Simulation summary

[r2SCAN+U] RbCr(CO3)(OH)2 [Cmcm]: magnetic moment = 0.0 μ_B/atom
[r2SCAN meta-GGA] GaZnSc4 [I422]: calculated band-gap energy = 0.0 eV
[r2SCAN+U] Ti2ThBaO6 [Pmc21]: largest local moment = 0.64 μB, magnetisation μ0M = 0.00 T, lowest energy among non-FM spin configurations, referenced to FM = -21 meV per magnetic atom
[r2SCAN+U] MnLa2LiO6 [P21/c]: largest local moment = 2.52 μB, magnetisation μ0M = 0.20 T, modulus of the electron spin polarization P(EF) = 100 %, lowest energy among non-FM spin configurations, referenced to FM = 26 meV per magnetic atom
[r2SCAN+D4] ZrH2B2O4 [P-4m2]: theoretical density = 2.11 g/cc, decomposition energy ΔEd (compound minus competing phases) = 217 meV per atom
[HSE06 hybrid DFT] ZnCdHg2Te4 [I-42m]: calculated band-gap energy = 0.8 eV
[DFT (PBE)] Li6KSbO6 [R-3m]: ΔEf = -1.8 eV/atom
[r2SCAN+U] ReMn2CoO6 [P-1]: calculated band-gap energy = 0.3 eV